- zinc-blende gallium(III) arsenide [F-43m]: BEEF-vdW bulk modulus B 56 GPa; vs lab value: bulk modulus 75 GPa (cubic)